r2SCAN predicts that the tin-hafnium pair (Sn_{In}–Hf_{In}) in cubic indium(III) oxide has a binding energy (positive if they attract) (Hf_In(+1) + Sn_In(+1) → Hf_In–Sn_In(+2)) of -0.33 eV.

PBE0 gives the tungsten-aluminum pair (W_{Hf}–Al_{Hf}) in HZO (Pc) (ordered alloy) a binding energy (positive if they attract) (Al_Hf(0) + W_Hf(+2) → Al_Hf–W_Hf(+2)) of 0.47 eV, a binding energy (positive if they attract) (Al_Hf(-1) + W_Hf(+2) → Al_Hf–W_Hf(+1)) of 0.75 eV, a binding energy (positive if they attract) (Al_Hf(-1) + W_Hf(+1) → Al_Hf–W_Hf(0)) of 0.46 eV, a binding energy (positive if they attract) (Al_Hf(-1) + W_Hf(0) → Al_Hf–W_Hf(-1)) of 0.05 eV and a binding energy (positive if they attract) (Al_Hf(-1) + W_Hf(-1) → Al_Hf–W_Hf(-2)) of 0.09 eV.

HSE06 predicts that the oxygen-germanium pair (O_{i}–Ge_{Si}) in alpha-quartz silica (P3221) has a binding energy (positive if they attract) (between neutral defects) of 0.06 eV.

HSE06 gives the silicon-silicon pair (Si_{Al}–Si_{Al}) in alpha-aluminum oxide a binding energy (positive if they attract) (Si_Al(+1) + Si_Al(+1) → Si_Al–Si_Al(+2)) of -0.44 eV and a binding energy (positive if they attract) (Si_Al(-1) + Si_Al(-1) → Si_Al–Si_Al(-2)) of 2.05 eV.

HSE06 gives the hydrogen-titanium pair (H_{i}–Ti_{Si}) in beta-silicon nitride (remark: some electrons of Ti_Si–H_i(-3) may be the host's own) a binding energy (positive if they attract) (Fermi level at the conduction band's bottom) of -0.28 eV.

HSE06 gives the vacancy-fluorine pair (v_{Hf}–F_{O}) in ferroelectric orthorhombic hafnia (remark: the host may rearrange around F_O–v_Hf(0); F_O–v_Hf can rearrange into a lower defect; the host may rearrange around v_Hf(-1); v_Hf can rearrange into a lower defect) a binding energy (positive if they attract) (F_O(+1) + v_Hf(-1) → F_O–v_Hf(0)) of 1.04 eV.

HSE06 gives the zinc-tin pair (Zn_{Si}–Sn_{Si}) in silicon a binding energy (positive if they attract) (Fermi level at the valence band's top) of 0.43 eV, a binding energy (positive if they attract) (Fermi level at mid-gap) of 0.30 eV, a binding energy (positive if they attract) (Fermi level at the conduction band's bottom) of 0.00 eV and a binding energy (positive if they attract) (between neutral defects) of 0.43 eV.

PBE0 predicts that the vacancy-fluorine pair (v_{Zr}–F_{O}) in monoclinic zirconium dioxide (remark: F_O–v_Zr can rearrange into a lower defect; v_Zr can rearrange into a lower defect) has a binding energy (positive if they attract) (F_O(+1) + v_Zr(-4) → F_O–v_Zr(-3)) of 1.61 eV.